First-principles data

formula & symmetry & method & result \\
\hline
Hf$_{3}$Co$_{4}$Ge$_{2}$Si$_{2}$ & Immm & r2SCAN & rigidity modulus 115 GPa; elastic modulus 284 GPa \\
Fe$_{3}$Ni intermetallic & Cmmm & r2SCAN & K$_{0}$ 182 GPa \\